Task: estimate the DFT-PBEsol result for the (010) face of NbP2Ta in Pc (d_slab = 9.4 Å).
Answer: average nearest-neighbor distance 2.462 Å, vertical distance between the film's topmost and bottommost nuclei 8.405 Å and shortest interatomic distance 2.363 Å

Q: What does DFT-PBE give for the (110) face of palladium diselenide in Pa-3 (d_slab = 4.4 Å)?
A: The average nearest-neighbor distance is 2.401 Å, the vertical distance between the film's topmost and bottommost nuclei is 4.933 Å and the shortest interatomic distance is 2.373 Å.

Q: What does DFT-PBEsol give for the (010) face of Al3Ga2InN6 in Cm (d_slab = 4.8 Å)?
A: The average nearest-neighbor distance is 1.854 Å, the vertical distance between the film's topmost and bottommost nuclei is 3.600 Å and the shortest interatomic distance is 1.794 Å.

Q: What does PBE+D3(BJ) give for a sheet of Se2Te2TiZr in Pm (1 ML)?
A: The average nearest-neighbor distance is 2.654 Å, the thickness t measured between outermost atomic centres is 3.416 Å, the lattice parameter a is 3.698 Å and the cell parameter along the b axis is 6.448 Å.

Task: estimate the DFT-PBEsol result for the (110) face of CsCl-type iron rhodium (d_slab = 6.3 Å).
Answer: average nearest-neighbor distance 2.532 Å, vertical distance between the film's topmost and bottommost nuclei 4.268 Å and shortest interatomic distance 2.493 Å

Task: estimate the DFT-PBE result for the (11-20) face of AlAsGaN in P3m1 (d_slab = 3.6 Å).
Answer: average nearest-neighbor distance 1.973 Å, vertical distance between the film's topmost and bottommost nuclei 2.903 Å and shortest interatomic distance 1.806 Å

Task: estimate the DFT-PBE result for the (001) face of GeMo in P213 (d_slab = 5.0 Å).
Answer: average nearest-neighbor distance 2.497 Å, vertical distance between the film's topmost and bottommost nuclei 3.157 Å and shortest interatomic distance 2.423 Å

Q: What does DFT-PBEsol give for a sheet of ClI5Pb3?
A: The average nearest-neighbor distance is 3.070 Å, the thickness t measured between outermost atomic centres is 3.765 Å, the lattice parameter a is 7.786 Å, the mean interatomic distance between iodine and its 3 nearest neighbouring atoms is 3.214 Å and the mean interatomic distance between chlorine and its 3 nearest neighbouring atoms is 2.898 Å.

Task: estimate the DFT-PBE result for the (11-20) face of WC-type tantalum carbide (d_slab = 6.1 Å).
Answer: average nearest-neighbor distance 2.123 Å, vertical distance between the film's topmost and bottommost nuclei 4.352 Å and shortest interatomic distance 2.049 Å

Task: estimate the DFT (LDA) result for the (010) face of AuNiSn8 in C222 (d_slab = 17.1 Å).
Answer: average nearest-neighbor distance 2.666 Å, vertical distance between the film's topmost and bottommost nuclei 14.05 Å and shortest interatomic distance 2.587 Å

Q: What does DFT-PBE give for the (11-20) face of molybdenum phosphide in P-6m2 (d_slab = 9.7 Å)?
A: The average nearest-neighbor distance is 2.429 Å, the vertical distance between the film's topmost and bottommost nuclei is 8.399 Å and the shortest interatomic distance is 2.378 Å.

Task: estimate the DFT (LDA) result for the (100) surface of ZrTiGeSi3 in C2 (6.5 Å film).
Answer: average nearest-neighbor distance 2.531 Å, vertical distance between the film's topmost and bottommost nuclei 4.570 Å and shortest interatomic distance 2.459 Å

Task: estimate the DFT-PBEsol result for the (111) surface of CaCd3 in Pm-3m (13.2 Å film).
Answer: average nearest-neighbor distance 3.127 Å, vertical distance between the film's topmost and bottommost nuclei 10.79 Å and shortest interatomic distance 3.040 Å

Q: What does DFT-PBE give for the (010) face of InN5Sc4 in Immm (d_slab = 6.8 Å)?
A: The average nearest-neighbor distance is 2.224 Å, the vertical distance between the film's topmost and bottommost nuclei is 4.640 Å and the shortest interatomic distance is 2.181 Å.

Q: What does DFT-PBEsol give for the (110) surface of InGa in Pm-3m (7.5 Å film)?
A: The average nearest-neighbor distance is 3.033 Å, the vertical distance between the film's topmost and bottommost nuclei is 5.016 Å and the shortest interatomic distance is 3.010 Å.

Q: What does DFT-PBE give for the (100) face of CNNb2 in Imm2 (d_slab = 4.5 Å)?
A: The average nearest-neighbor distance is 2.100 Å, the vertical distance between the film's topmost and bottommost nuclei is 2.786 Å and the shortest interatomic distance is 2.031 Å.

Task: estimate the DFT-PBEsol result for the (110) face of Pb2SSe in P4/mmm (d_slab = 6.0 Å).
Answer: average nearest-neighbor distance 2.734 Å, vertical distance between the film's topmost and bottommost nuclei 2.857 Å and shortest interatomic distance 2.662 Å

Task: estimate the DFT (LDA) result for the (001) face of α-cristobalite silica (d_slab = 12.0 Å).
Answer: average nearest-neighbor distance 1.593 Å, vertical distance between the film's topmost and bottommost nuclei 10.87 Å and shortest interatomic distance 1.519 Å

Q: What does PBE+D3(BJ) give for a sheet of Se6Sn2Ti in R-3 (2-layer) (remark: doubtful: the cells may differ in a second way, such as a distortion that only some of them made, so their differences needn't come from the stated change)?
A: The average nearest-neighbor distance is 2.601 Å, the thickness t measured between outermost atomic centres is 9.127 Å and the average interlayer distance d is 5.992 Å.

Q: What does PBE+D3(BJ) give for a sheet of indium monotelluride in R3m (3-layer)?
A: The average nearest-neighbor distance is 2.825 Å, the thickness t measured between outermost atomic centres is 22.97 Å and the average interlayer distance d is 8.690 Å.

Q: What does PBE+D3(BJ) give for a sheet of 2H-vanadium disulfide (4-layer)?
A: The average nearest-neighbor distance is 2.347 Å, the thickness t measured between outermost atomic centres is 20.53 Å and the average interlayer distance d is 5.846 Å.

Q: What does DFT-PBE give for the (010) surface of TiTaGe2 in Amm2 (9.1 Å film)?
A: The average nearest-neighbor distance is 2.663 Å, the vertical distance between the film's topmost and bottommost nuclei is 7.438 Å and the shortest interatomic distance is 2.612 Å.

Q: What does DFT-PBE give for the (110) surface of InLiO in P4/mmm (4.3 Å film)?
A: The average nearest-neighbor distance is 2.137 Å, the vertical distance between the film's topmost and bottommost nuclei is 2.421 Å and the shortest interatomic distance is 2.074 Å.

Q: What does DFT-PBE give for the (110) surface of HfTi3 in P4/mmm (6.4 Å film)?
A: The average nearest-neighbor distance is 2.811 Å, the vertical distance between the film's topmost and bottommost nuclei is 4.265 Å and the shortest interatomic distance is 2.753 Å.